When Mg₂CdZnO₄ (P3m1, trigonal) (+2.4% (11-20) biaxial strain) is calculated with DFT-r2SCAN, the calculated band gap is 1.07 eV.
When SnGeSb₂Te₅ (Cm, monoclinic) (+2% axial strain in the [001] direction) is calculated with DFT-r2SCAN, the atomic volume is 33.6 Å3/atom.